Computed values

According to r²SCAN, CaZrP2 in R-3m has a density of 3.77 g/cm3, an energy above the lowest-energy combination of other phases of -62 meV/atom, a cohesive energy of 5.12 eV per atom and a density of states at the Fermi level of 0.11 per eV per atom.
According to r²SCAN+rVV10, Ti5Sn3 in P63/mcm has a density of 6.58 g/cm3, an energy above the lowest-energy combination of other phases of 1 meV/atom, a cohesive energy of 4.80 eV per atom and a density of states at the Fermi level of 0.67 per eV per atom.
At the r²SCAN+rVV10 level, cubic ZrO2 in Fm-3m shows a density of 6.25 g/cm3, an energy above the lowest-energy combination of other phases of 46 meV/atom and a cohesive energy of 7.63 eV per atom. When it is measured, the density is 5.89 g/cm³ (cubic, single crystal, synthetic gem cubic zirconia). When ZrO2 (P21/c) is measured, the cohesive energy is 7.59 eV per atom (atomization enthalpy at 298 K, from measured heats, thermochemical cycle).
According to r²SCAN, RhPt4 in I4/m has a density of 19.48 g/cm3, an energy above the lowest-energy combination of other phases of 0 meV/atom, a cohesive energy of 5.65 eV per atom and a density of states at the Fermi level of 1.26 per eV per atom.
According to r²SCAN, Fe4Al3 in R-3m has a density of 5.73 g/cm3, an energy above the lowest-energy combination of other phases of 51 meV/atom, a cohesive energy of 4.39 eV per atom and a density of states at the Fermi level of 0.56 per eV per atom.
According to r²SCAN, LiSbO3 in Pnna has a density of 5.42 g/cm3, an energy above the lowest-energy combination of other phases of -51 meV/atom and a cohesive energy of 4.38 eV per atom.
According to r²SCAN+rVV10, Ta5Ge3 in I4/mcm has a density of 14.23 g/cm3, an energy above the lowest-energy combination of other phases of -56 meV/atom, a cohesive energy of 7.18 eV per atom and a density of states at the Fermi level of 0.37 per eV per atom.
According to r²SCAN, La2Au2O5(OH) in P1 has a density of 7.98 g/cm3 and a cohesive energy of 5.06 eV per atom.
According to r²SCAN+rVV10, Ta2Se3 in P21/m has a density of 9.98 g/cm3, an energy above the lowest-energy combination of other phases of 7 meV/atom, a cohesive energy of 5.83 eV per atom and a density of states at the Fermi level of 0.38 per eV per atom. As measured, it has a density of 10.04 g/cm³ (Mo2S3 type, X-ray density, X-ray diffraction).
According to r²SCAN, Nb4GaGeC2 in P-6m2 has a density of 7.75 g/cm3, an energy above the lowest-energy combination of other phases of 16 meV/atom, a cohesive energy of 6.54 eV per atom and a density of states at the Fermi level of 0.34 per eV per atom.
At the r²SCAN+rVV10 level, Ba2Cd in I4/mmm shows a density of 4.66 g/cm3, an energy above the lowest-energy combination of other phases of -10 meV/atom, a cohesive energy of 2.18 eV per atom and a density of states at the Fermi level of 1.04 per eV per atom.
At the r²SCAN level, Ti5NbC3 in C2/m shows a density of 5.09 g/cm3, an energy above the lowest-energy combination of other phases of 63 meV/atom, a cohesive energy of 6.54 eV per atom and a density of states at the Fermi level of 0.76 per eV per atom.
According to r²SCAN, La5Th3N8 in R-3m has a density of 8.63 g/cm3, an energy above the lowest-energy combination of other phases of 4 meV/atom, a cohesive energy of 6.40 eV per atom and a density of states at the Fermi level of 0.29 per eV per atom.
According to r²SCAN+rVV10, famatinite Cu3SbS4 in I-42m has a density of 4.78 g/cm3, an energy above the lowest-energy combination of other phases of 18 meV/atom, a cohesive energy of 3.75 eV per atom and a density of states at the Fermi level of 0.13 per eV per atom. As measured, it has a density of 4.52 g/cm³ (famatinite).
According to r²SCAN, Ni2Ir13 in P-1 has a density of 20.99 g/cm3, an energy above the lowest-energy combination of other phases of 18 meV/atom, a cohesive energy of 6.78 eV per atom and a density of states at the Fermi level of 0.97 per eV per atom.
According to r²SCAN, BaGa(BO3)F2 in P63/m has a density of 5.07 g/cm3, an energy above the lowest-energy combination of other phases of -21 meV/atom and a cohesive energy of 5.69 eV per atom.
According to r²SCAN, NiCuSb2 in Pmma has a density of 8.32 g/cm3, an energy above the lowest-energy combination of other phases of 41 meV/atom, a cohesive energy of 3.51 eV per atom and a density of states at the Fermi level of 0.49 per eV per atom.
According to r²SCAN+rVV10, PtW7Se16 in P1 has a density of 9.01 g/cm3, an energy above the lowest-energy combination of other phases of 115 meV/atom and a cohesive energy of 4.98 eV per atom.
According to r²SCAN, rock-salt ThC in Fm-3m has a density of 10.51 g/cm3, a cohesive energy of 7.19 eV per atom and a density of states at the Fermi level of 0.395 per eV per atom. As measured, ThC (Fm-3m) has a density of 10.67 g/cm³ (NaCl type, x-ray) and a cohesive energy of 7.35 eV per atom (cubic, atomization energy from thermochemical data at 298 K).
At the r²SCAN level, Ag in Fm-3m shows a density of 10.36 g/cm3, a cohesive energy of 2.87 eV per atom and a density of states at the Fermi level of 0.259 per eV per atom. In the lab, Ag (Fm-3m) shows a density of 10.49 g/cm³ (at STP) and a cohesive energy of 68 kcal/mol, or 2.95 eV per atom (at 0 K).
At the r²SCAN level, MnIr2Zn in Fm-3m shows a density of 15.43 g/cm3, an energy above the lowest-energy combination of other phases of 15 meV/atom, a cohesive energy of 5.08 eV per atom and a density of states at the Fermi level of 0.53 per eV per atom.
According to r²SCAN+rVV10, BaYAgSe3 in Cmcm has a density of 5.92 g/cm3, an energy above the lowest-energy combination of other phases of -22 meV/atom and a cohesive energy of 4.79 eV per atom.
According to r²SCAN, CdSiN2 in Pna21 has a density of 5.90 g/cm3, an energy above the lowest-energy combination of other phases of 17 meV/atom and a cohesive energy of 4.56 eV per atom.
At the r²SCAN+rVV10 level, Ba3Ir2Zn7 in I4/mmm shows a density of 6.70 g/cm3, an energy above the lowest-energy combination of other phases of 68 meV/atom, a cohesive energy of 3.08 eV per atom and a density of states at the Fermi level of 0.34 per eV per atom.
According to r²SCAN+rVV10, CaCu6Ge2 in I4/mmm has a density of 7.20 g/cm3, an energy above the lowest-energy combination of other phases of 53 meV/atom, a cohesive energy of 4.08 eV per atom and a density of states at the Fermi level of 0.31 per eV per atom.
At the r²SCAN level, KBaPO4 in Pnma shows a density of 4.13 g/cm3, an energy above the lowest-energy combination of other phases of -33 meV/atom and a cohesive energy of 5.41 eV per atom. In experiments on KBaPO4 (Pnma), the density is 4.14 g/cm³ (Eu-doped).
At the r²SCAN+rVV10 level, ferberite (FeWO4) shows a density of 7.70 g/cm3, an energy above the lowest-energy combination of other phases of -20 meV/atom and a cohesive energy of 6.19 eV per atom. When it is measured, the density is 7.51 g/cm³ (ferberite, natural mineral).
According to r²SCAN+rVV10, HgGeSe in Imm2 has a density of 7.23 g/cm3, an energy above the lowest-energy combination of other phases of 47 meV/atom, a cohesive energy of 2.62 eV per atom and a density of states at the Fermi level of 0.00 per eV per atom.
At the r²SCAN level, Ho6Ga2Al in Immm shows a density of 8.14 g/cm3 and a density of states at the Fermi level of 0.46 per eV per atom.
At the r²SCAN level, ZrTi2Sn in Cmcm (spin-restricted) shows a density of 6.57 g/cm3, a cohesive energy of 4.95 eV per atom and a density of states at the Fermi level of 0.604 per eV per atom.
According to r²SCAN+U, CoCr8Hf7F48 in P-1 has a density of 4.56 g/cm3, an energy above the lowest-energy combination of other phases of 70 meV/atom and a density of states at the Fermi level of 0.30 per eV per atom.
At the r²SCAN level, Ti2Ge in P63/mmc shows a density of 5.96 g/cm3, an energy above the lowest-energy combination of other phases of 63 meV/atom, a cohesive energy of 5.02 eV per atom and a density of states at the Fermi level of 0.08 per eV per atom.